Calculated properties

## tetragonal (P42/nmc) ZrO₂:La with La at a cation-site fraction of 12.5% and compensating V_O at an O-site fraction of 3.12%, on a (111) polar-phase template at 0% epitaxial strain, in its own energetically favored orientation, one Zr₂₈La₄O₆₂ quasirandom configuration
HSE06 on r2SCAN+rVV10 geometries results
remark: not checked against measurements; the tetragonal cell is distorted, and is tetragonal only on average
calculated band gap (counting any defect levels): 5.46 eV

## CdTe (space group F-43m), O on Te's site at the coherent twin boundary on (111), a rotation twin, charge 0
HSE06 on r2SCAN geometries results
remark: not checked against measurements
segregation energy (on the site nearest the fault plane, negative if bound): -0.018 eV

## diamond cubic Si (space group Fd-3m), As on Si's site next to a vacancy of Si, in its lowest form at each charge
hybrid DFT (HSE06) results
transition level above the valence band top at a hydrostatic volume change of -1.5% (+1/0): 0.164 eV
transition level above the valence band top at a hydrostatic volume change of +1.5% (+1/0): 0.234 eV
transition level above the valence band top at -2% biaxial strain in the (001) plane in the most favourable orientation (+1/0): 0.063 eV
transition level above the valence band top at +2% biaxial strain in the (001) plane in the most favourable orientation (+1/0): 0.072 eV
transition level above the valence band top at -1% strain under uniaxial stress along [110] in the most favourable orientation (+1/0): 0.083 eV
transition level above the valence band top at +1% strain under uniaxial stress along [110] in the most favourable orientation (+1/0): 0.174 eV

## dissociation of adsorbed CH₂NH into adsorbed CHNH and H on Mo(111)
optB88-vdW//rev-vdW-DF2 results
remark: not checked against measurements
reaction energy (each species adsorbed separately): 0.03 eV

## gas-phase dissociative electron attachment e⁻ + BuPO3H2 → nBu⁻ + PO(OH)2, parent molecule: butylphosphonic acid
r2SCAN-D4//ωB97X-D3(BJ) results
remark: not checked against measurements
thermochemical threshold energy at 0 K: 3.71 eV

## a bilayer of α-In2Se3 (fourfold side down) on α-In2Se3 (fourfold side up) sliding from AcBbA BcCaB to AcBbA CaAbC stacking, under a vertical pressure of 4 GPa, sites lettered from the bottom, anions in capitals
DFT (LDA) results
remark: not checked against measurements; a layer's own planes slip at some shifts, so it may keep its form only by symmetry
lattice constant (fixed at the lone layer's): 3.982 Å
change in the electrostatic potential step (vacuum above minus below): 45.7 mV
switchable 2D polarization (half the magnitude of the change in the vertical dipole per area): 0.202 pC/m

## hydroxylated monoclinic ZrO2(-111), with 4.5 bridging OH per nm², H2O adsorbed on a full inhibitor layer of 3-hexyne (bound by hexyne + H* → C6H11*; 3.0 per nm²), 1.33 nm² cell, gas at 10 Pa
transition-state theory on ωB97M-V//r2SCAN+rVV10 results
remark: r2SCAN+rVV10 missed its lab check on layers' densities and losses
log10 of the equilibrium fractional coverage by the intact molecule, ignoring reactions (250 °C): -1.3

## the gas-phase ion-pair formation e⁻ + Ni(EtCp)F → Ni(EtCp)⁺ + F⁻ + e⁻
B2GP-PLYP-D3(BJ)//ωB97X-D3(BJ) results
remark: not checked against measurements; a ground state's spin is unsure
thermochemical threshold energy at 0 K: 8.52 eV

## a-InZnO (In:Zn = 5:1), Zn atom (neighbours O at 1.89, 1.90 and 2.12 Å; nearest metal In at 2.88 Å; 1.79 Å from the defect) at an O vacancy (charge +1; the missing O was bonded to 1 In and 2 Zn; nearest metals Zn at 1.8 Å, In at 2.0 Å, Zn at 2.3 Å, In at 3.1 Å and In at 3.6 Å)
DFT (r2SCAN) results
remark: a learned potential made the glass; it may ionize in a larger cell; this form is never the stable one in HSE06
net s spin on the atom (in its PAW sphere): 0.048 electrons
net p spin on the atom (in its PAW sphere): 0.053 electrons
net d spin on the atom (in its PAW sphere): 0.007 electrons

## β-Si₃N₄(0001) terminated with 6.0 NH₂ and 6.0 NH groups per nm², reaction N-H* + ZrCl4 → N-ZrCl3* + HCl (first ligand exchange), surface cell area 1.50 nm²
ωB97M-V//r2SCAN+rVV10 results
remark: not checked against measurements
reaction energy (from the separated reactants to the separated products): -0.42 eV
reaction energy (from the separated reactants to the separated products, at the best site found): -0.97 eV
reaction energy (from the separated reactants to the adsorbed products, before desorption): -0.81 eV
desorption energy of the gaseous product: 0.40 eV

## titanium nitride (TiN) (space group Fm-3m, cubic), tensile axis ∥ [110], all other σ_ij = 0
RPBE results
remark: past the first instability in r2SCAN
true tensile stress (at 30% tensile strain): 48.0 GPa
true tensile stress (at 32.5% tensile strain): 48.1 GPa
true tensile stress (at 35% tensile strain): 48.0 GPa
true tensile stress (at 37.5% tensile strain): 47.6 GPa
true tensile stress (at 40% tensile strain): 47.1 GPa

## interstitial C near the interface of SiO2 on 4H-SiC(1-100), 3.9 Å into the 4H-SiC from interface 1, bonded to 1 C + 2 Si at charge +2, bonded to 1 C + 3 Si at charge -2
hybrid DFT (HSE06) results
remark: one site in one model; this method missed its lab check; includes rebonding
vertical level above valence band of 4H-SiC (charge -2 to -1): 2.34 eV
relaxation energy after the vertical transition (charge -2 to -1): 0.55 eV
mass-weighted displacement ΔQ between the charge states (-1/-2): 5.8 amu^½ Å

## gaseous ReS2, name: rhenium disulfide
PBE0-D3(BJ)//ωB97X-D3(BJ) results
remark: not checked against measurements; a ground state's spin is unsure
adiabatic ionization energy: 8.45 eV

## product complex of the gas-phase ligand exchange Ru(C2H5)Cp(CO)2 + BH3 → RuHCp(CO)2 + BH2CH2CH3, multiplicity: singlet
ωB97X-D3(BJ) results
Ru-C distance (bond that the reaction breaks): 3.71 Å
Ru-C Mayer bond order (bond that the reaction breaks): 0.00
B-H distance (bond that the reaction breaks): 1.51 Å
B-H Mayer bond order (bond that the reaction breaks): 0.27
Ru-H distance (bond that the reaction forms): 1.63 Å
Ru-H Mayer bond order (bond that the reaction forms): 0.59

## freestanding (001)-oriented antipolar Pbca HfO₂ thin film with a thickness of 6 cation layers, 2 O replaced with 2 NH per face per 52 Å² surface unit cell, indices based on a 10.0 × 5.2 × 5.0 Å unit cell
r2SCAN+rVV10 results
remark: not checked against measurements
surface energy (mean of both faces, relative to the crystal and free NH3 and H2O at 0 K): 2.62 J/m2
energy relative to the bulk monoclinic (P21/c) phase and free NH3 and H2O at 0 K: 732.9 meV per cation
energy of the crystal that it was cut from relative to the bulk monoclinic (P21/c) phase: 24.0 meV per cation
energy change from the bare film (per O replaced by NH, taking up NH3 and giving off H2O, negative if favorable): 0.665 eV

## interstitial O₂ in low-density a-InGaZnO₄ (5.24 g/cm³), charge -1, as a superoxide ion, with O bonded to Zn at 2.04 Å, and O bonded to Zn at 2.07 Å
DFT (r2SCAN) results
remark: a learned potential made the glass
O-O bond length: 1.330 Å
highest harmonic wavenumber of the defect's atoms, with the host held: 1177 cm-1
mean Bader charge of that O: -0.38 e